Crystal  Symmetry  System  Functional  Result
calcium scandium manganese germanide (CaScMn2Ge2)  P-3m1  parallel spin configuration  BEEF-vdW  theoretical E_gap 0.00 eV
Hg3Mn3Se2Te4  P3m1  -  vdW-DF  mean density of states in a window of roughly ±0.4 eV centred on E_F 0.312 states/eV per atom; DOS spin polarization near E_F -71.52 %; max. atomic spin moment m_s 4.715 Bohr magnetons
SrCuSeF  P4/nmm  fixed SrCuSF cell  r²SCAN+D3(BJ)  average electron effective mass 0.32 m_0
Mg4Zn2S3Te3  P3m1  fixed Cd4Zn2S3Te3 cell  HSE  theoretical direct band gap 2.113 eV